First-principles data

r2SCAN + SOC predicts that p-type carriers in Ca2BiScO6 [No. 14] has a S (900 K, doping 1e+18 cm⁻³) of 887 μV/K, a S (900 K, doping 1e+19 cm⁻³) of 689 μV/K, a S (900 K, doping 1e+20 cm⁻³) of 490 μV/K and a S (900 K, doping 1e+21 cm⁻³) of 294 μV/K.
HSE06 + SOC predicts that p-type carriers in Y2Ag2TeSe3 [No. 8] has a S (900 K, doping 1e+18 cm⁻³) of 546 μV/K, a S (900 K, doping 1e+19 cm⁻³) of 351 μV/K, a S (900 K, doping 1e+20 cm⁻³) of 177 μV/K and a S (900 K, doping 1e+21 cm⁻³) of 100 μV/K.